When a Ga atom (bonded to 4 O; 2.97 Å from the defect) at an O vacancy (charge +2; the missing O was bonded to 1 Ga and 3 Zn; nearest metals Zn at 2.0 Å, Zn at 2.0 Å, Ga at 2.2 Å, Zn at 2.8 Å and Ga at 3.0 Å) in amorphous In-Ga-Zn oxide (In:Ga:Zn = 1:3:6) is calculated with r2SCAN (remark: such values missed their lab check; a learned potential made the glass; includes a lasting rearrangement of the glass), the ⁷¹Ga quadrupole coupling constant (C_Q) is 5.4 MHz and the electric field gradient asymmetry parameter is 0.87.
When a Ga atom (bonded to 6 O at 1.86 to 2.21 Å) in amorphous Ga2O3 (defect-free, quenched sample 5) is calculated with HSE06 on r2SCAN geometries (remark: such values missed their lab check; a learned potential made the glass), the ⁷¹Ga quadrupole coupling constant (C_Q) is -18.3 MHz.
When a Ga atom (bonded to 5 O; 3.84 Å from the defect) at an O vacancy (charge 0; the missing O was bonded to 1 Ga and 2 Zn; nearest metals Zn at 1.5 Å, Ga at 1.7 Å, Zn at 1.9 Å, Ga at 3.2 Å and In at 3.6 Å) in amorphous multicomponent oxide with In, Ga and Zn cations in a mole ratio of 1:4:1 is calculated with HSE06 on r2SCAN geometries (remark: such values missed their lab check; a learned potential made the glass; includes a lasting rearrangement of the glass), the ⁷¹Ga quadrupole coupling constant (C_Q) is -11.1 MHz.
When a Ga atom (with a share of the trapped electrons; neighbours O at 1.89, 2.00 and 2.04 Å; nearest metal Ga at 2.83 Å; 1.51 Å from the defect) at an O vacancy (charge 0; the missing O was bonded to 4 Ga; nearest metals Ga at 1.5 Å, Ga at 2.0 Å, Ga at 2.3 Å, Ga at 2.4 Å and Ga at 3.3 Å) in a-InGaO (In:Ga = 1:5) is calculated with r2SCAN (remark: such values missed their lab check; a learned potential made the glass), the ⁷¹Ga quadrupole coupling constant (C_Q) is 26.6 MHz and the electric field gradient asymmetry parameter is 0.76.
We ran r2SCAN on a Ga atom (bonded to 5 O at 1.89 to 2.01 Å) in amorphous Ga-Zn oxide (Ga:Zn = 5:1) (defect-free, quenched sample 4) (remark: such values missed their lab check; a learned potential made the glass) and found that its ⁷¹Ga quadrupole coupling constant (C_Q) is -16.7 MHz and its electric field gradient asymmetry parameter is 0.57.
When a Ga atom (bonded to 4 O at 1.83 to 1.87 Å) (the higher in coupling of 2 such) in a-InGaO (In:Ga = 1:2) (quenched structure 7, no defects) is calculated with r2SCAN (remark: such values missed their lab check; a learned potential made the glass), the ⁷¹Ga quadrupole coupling constant (C_Q) is 11.8 MHz and the electric field gradient asymmetry parameter is 0.53.
We ran r2SCAN on a Ga atom (bonded to 4 O; to 5 O without the defect; 2.47 Å from the defect) at an O vacancy holding one H (charge +1; as H on metal; the missing O was bonded to 2 Ga and 1 Zn; nearest metals Zn at 1.9 Å, Ga at 2.0 Å, Ga at 2.5 Å, Ga at 3.1 Å and Ga at 3.2 Å) in a-GaZnO (Ga:Zn = 2:1) (remark: such values missed their lab check; a learned potential made the glass) and found that its ⁷¹Ga quadrupole coupling constant (C_Q) is 6.6 MHz and its electric field gradient asymmetry parameter is 0.45.
We ran HSE06 on r2SCAN geometries on a Ga atom (bonded to 4 O; 2.53 Å from the defect) at interstitial H (charge +1; as a hydroxyl; nearest metals Ga at 2.4 Å, Ga at 2.5 Å, Ga at 2.6 Å, Zn at 2.9 Å and Zn at 3.1 Å) in a-GaZnO (Ga:Zn = 1:1) (remark: such values missed their lab check; a learned potential made the glass; includes a lasting rearrangement of the glass) and found that its ⁷¹Ga quadrupole coupling constant (C_Q) is -21.9 MHz.
We ran HSE06 on r2SCAN geometries on a Ga atom (bonded to 4 O; 3.62 Å from the defect) at interstitial H (charge +1; as a hydroxyl; nearest metals Ga at 2.4 Å, Zn at 2.5 Å, Zn at 2.5 Å, Zn at 2.7 Å and Zn at 2.7 Å) in a-GaZnO (Ga:Zn = 1:2) (remark: such values missed their lab check; a learned potential made the glass; includes a lasting rearrangement of the glass) and found that its ⁷¹Ga quadrupole coupling constant (C_Q) is -22.1 MHz.
When a Ga atom (bonded to 4 O; to 5 O without the defect; 2.40 Å from the defect) at an O vacancy (charge +2; the missing O was bonded to 1 In and 2 Ga; nearest metals In at 2.2 Å, Ga at 2.4 Å, Ga at 3.2 Å, In at 3.7 Å and Ga at 3.8 Å) in amorphous multicomponent oxide with In, Ga and Zn cations in a mole ratio of 3:2:1 is calculated with r2SCAN (remark: such values missed their lab check; a learned potential made the glass), the ⁷¹Ga quadrupole coupling constant (C_Q) is 22.5 MHz and the electric field gradient asymmetry parameter is 0.69.
When a Ga atom (bonded to 4 O; 3.63 Å from the defect) at an O vacancy (charge +2; the missing O was bonded to 2 In, 1 Ga and 1 Zn; nearest metals Ga at 2.1 Å, In at 2.3 Å, Zn at 2.6 Å, In at 3.1 Å and Zn at 3.3 Å) in amorphous multicomponent oxide with In, Ga and Zn cations in a mole ratio of 1:2:1 is calculated with LAK on r2SCAN geometries (remark: such values missed their lab check; a learned potential made the glass), the ⁷¹Ga quadrupole coupling constant (C_Q) is -16.5 MHz.
We ran LAK on r2SCAN geometries on a Ga atom (bonded to 4 O; 2.92 Å from the defect) at an O vacancy holding one H (charge -1; as H on metal; the missing O was bonded to 1 In, 2 Ga and 1 Zn; nearest metals Zn at 1.9 Å, Ga at 1.9 Å, In at 2.5 Å, Ga at 2.9 Å and Ga at 3.1 Å) in amorphous InGaZnO4 (a-InGaZnO4) (remark: such values missed their lab check; a learned potential made the glass; it may ionize in a larger cell; metals trap two of the electrons, and in HSE06 such forms are almost never as stable as charge +1; includes a lasting rearrangement of the glass) and found that its ⁷¹Ga quadrupole coupling constant (C_Q) is 16.6 MHz.